1. K2TlAl3F12 [R-3m]: r²SCAN mean Bader basin volume (K) 22.8 Å³, mean Bader basin volume (Tl) 25.4 Å³, mean Bader basin volume (Al) 3.0 Å³, mean Bader basin volume (F) 14.7 Å³
2. Cs3Sr2PaO6 [C2/m]: r²SCAN distance to the next valence band 0.00 eV
3. CoNdB5O10 [P2_1/c, No. 14]: r2SCAN+U mean spins with what they induce (Co) 3 μB
4. Co2ScSb [Fm-3m, No. 225]: r²SCAN interband ε2 (0.5 eV) 7.6, interband ε2 (0.75 eV) 6.5, interband ε2 (1 eV) 4.8, interband ε2 (1.25 eV) 5.1, interband ε2 (1.5 eV) 9.0, interband ε2 (2 eV) 23